Computed values

Q: What does ωB97M-V//ωB97X-D3(BJ) give for the gas-phase ion-pair formation e⁻ + SbCl3(NMe3) → SbCl2(NMe3)⁺ + Cl⁻ + e⁻ (remark: not checked against measurements)?
A: The thermodynamic threshold (T = 0 K) is 5.91 eV.

Task: estimate the PBE0-D3(BJ)//ωB97X-D3(BJ) result for the gas-phase ion-pair formation e⁻ + Pt(MeCp)HMe2 → PtHMe2⁺ + MeCp⁻ + e⁻ (remark: not checked against measurements).
Answer: thermodynamic threshold (T = 0 K) 8.62 eV